Simulation summary

According to PET-OMAD-S (machine-learned potential), La2CuZnSi2 (P-6m2) has a C44 of 44.69 GPa, an isotropic Poisson ratio (VRH) of 0.259, a polycrystalline longitudinal sound velocity of 4.820 km/s, a polycrystalline shear wave velocity of 2.749 km/s and a Debye temperature ΘD from the average sound velocity of 329.0 K.